When Au₂(O₂)F₆ (P-1) is calculated with r2SCAN+rVV10, the heat of formation is -0.93 eV/atom.
When CaCl2F8 (C2/m) is calculated with r2SCAN, the heat of formation is -1.57 eV/atom.
When BiCu4O4 (P1) is calculated with r2SCAN+rVV10, the heat of formation is -0.76 eV/atom.
When ScPt₄Al (I4/mmm) is calculated with r2SCAN, the heat of formation is -1.14 eV/atom.
We ran r2SCAN on GaB (P-1) and found that its heat of formation is 0.12 eV/atom.
When CrAu7Bi (Cm) is calculated with r2SCAN, the heat of formation is 0.01 eV/atom.
When VO₂F (P1) is calculated with r2SCANh, the heat of formation is -2.62 eV/atom.
When Fe₃Se₂S (Pmmn) is calculated with r2SCAN, the heat of formation is -0.46 eV/atom.
We ran r2SCAN+rVV10 on ZrO(CO₃) (Pnma) and found that its heat of formation is -2.52 eV/atom.
We ran r2SCAN+rVV10 on RuNF2 (P-1) and found that its heat of formation is -1.30 eV/atom.
We ran r2SCAN+rVV10 on AgZn₂InSe₄ (P6₃mc) and found that its heat of formation is -0.63 eV/atom.
We ran r2SCAN on Mn2CoGe (Cm) and found that its heat of formation is -0.07 eV/atom.